Computed values

With r²SCAN+D3(BJ), we obtain for the ordered Sb2Se1.5Te1.5(0 1 0) surface (C2/m) (thickness t = 8.3 Å) an electron affinity of 4.11 eV.
Calculations on the fluorite cadmium(II) fluoride(1 1 0) surface (Fm-3m) (thickness t = 21.0 Å) with r²SCAN+D3(BJ) yield an electron affinity of 4.05 eV. When CdF2 (fluorite, Fm-3m) is measured, the electron affinity is 4 eV (single crystal, photoemission yield).
With MEAM (force field), we obtain for iron palladium (P-6m2) an elastic constant C44 of 29.72 GPa, a Poisson's ratio (Hill average) of 0.381, a longitudinal speed of sound in a polycrystal of 4.843 km/s, a transverse speed of sound in a polycrystal of 2.125 km/s and an elastic Debye temperature of 298.8 K.
Calculations on ordered ZnSe0.25S0.5Te0.25 (Amm2) with Stillinger-Weber (force field) yield a transverse speed of sound in a polycrystal of 2.707 km/s and an elastic Debye temperature of 317.7 K.
Calculations on Cl_Te (site 3 of 6) in BiSb3Te6 (P1) (1/18 substitution) with r²SCAN+D3(BJ) (remark: doubtful) yield a substitution energy of -0.55 eV.
With DFT (PBE), we obtain for the rock-salt magnesium sulphide(0 0 1) surface (thickness t = 10.4 Å) (remark: doubtful: it includes the strain energy of another functional's geometry) a surface energy of 0.37 J/m².
With revPBE, we obtain for In_Ca in CaMnF4 (I4/mcm) (1/4 substitution) (remark: doubtful: the moment doesn't fit the electron count, so bands are partly filled on this k-mesh) a net spin moment of the cell of 20.41 μB and a largest spin moment on one atom of 4.666 μB.
With PET-OMat-S (machine-learned potential), we obtain for ordered Ge0.7Sn0.2Si0.1 (Imm2) a longitudinal speed of sound in a polycrystal of 4.465 km/s, a transverse speed of sound in a polycrystal of 2.666 km/s and an elastic Debye temperature of 297.0 K.
With DFT (PBEsol), we obtain for a neutral V vacancy in rutile VO2 (P42/mnm) (24-atom cell, V-rich) a defect formation energy of 4.82 eV.
With DFT (PBE), we obtain for K4SbP2 (Cmcm) a volume of 34.1 Å³ per atom.
With DFT (PBE), we obtain for Vac_Ti^× in ordered Zr0.5Ti0.5O2 (P2/c) (supercell size: 36 atoms) a net spin moment of the cell of 4 μB and a largest spin moment on one atom of 0.709 μB.
Calculations on a two-dimensional structure of gallium(II) selenide with DFT (PBEsol) yield an energy of formation of -0.54 eV per atom.